{"compound": "CsKLi₂TiSe₄", "space_group": "P2, monoclinic", "method": "HSE06", "mean K–neighbor distance (14 nearest neighbors) [Å]": 3.883, "mean Cs–neighbor distance (14 nearest neighbors) [Å]": 3.936}